Formula & System & Functional & Remark & Ground-state Bader charge of C [e] & Bader charge on C in the core-hole state, including the charge of the hole [e] & Gain in QTAIM electron population of the adsorbate due to the core hole (exaggerates the charge transfer) & Full span of initial-state C 1s XPS shifts within the set of like atoms (highest − lowest) [eV] \\
\hline
α-cristobalite SiO2(101) with 4.9 single silanols per nm² & C atom (in C12H16HfN; bonded to H, 2 C and Hf; one of 8 alike) of the adsorbed product of the step O-Hf(MeCp)2(OMe)* + NH3 → O-Hf(MeCp)2(NH2)* + MeOH (earlier: Hf(MeCp)2Me(OMe) binds at O-H and loses Me as CH4), coverage 0.61 per nm² & r²SCAN on r²SCAN+rVV10 geometries & the product may have lower forms & -0.12 & -1.28 & 0.10 & 0.43 \\